First-principles data

compound  symmetry  case  experiment  theory  remark  result
BaSr3Ge2As4  P21  -  -  DFT-PBEsol  -  formation enthalpy -0.9 eV atom⁻¹
Pd8Al2Sb  C2/m  -  -  DFT-HSE06  doubtful: it includes the strain energy of another functional's geometry  formation enthalpy -0.8 eV atom⁻¹
orthorhombic PtCuPS$_2$  Cmc2$_1$  -  -  DFT-HSE06  -  calculated largest eigenvalue gap in the neighborhood of the Fermi level 0.706 eV; calculated E$_{gap}$ (HOMO-LUMO) 0.706 eV
rhombohedral LiDySe$_2$  R-3m  -  -  DFT-r2SCAN  -  density of electronic states g(E) within roughly 0.4 eV on either side of the Fermi level 0.720 states/eV per atom; spin polarization near E$_F$ -90.89 %; maximum local spin moment 4.856 μB
rhombohedral In$_2$S$_3$  R-3c  -  In2S3 (β, I41/amd): band gap 2.0 eV (direct)  HISS  -  calculated largest eigenvalue gap in the neighborhood of the Fermi level 2.061 eV; calculated E$_{gap}$ (HOMO-LUMO) 2.061 eV
monoclinic MnCoPt$_2$Ni$_2$  P2/m  -  -  DFT-r2SCAN  -  density of electronic states g(E) within roughly 0.2 eV on either side of the Fermi level 0.651 states/eV per atom; spin polarization near E$_F$ -44.42 %; maximum local spin moment 3.815 μB
CuI  -  neutral point defect I$_\text{Cu}$ in a sheet, 36-atom supercell  -  DFT-HSE06  doubtful: a label or description may not fit the structure that was computed  ionization potential 5.6 eV
tetragonal Ce$_2$Fe$_2$O$_3$S$_2$  I4/mmm  -  -  DFT-HSE06  doubtful  maximum local spin moment 3.499 μB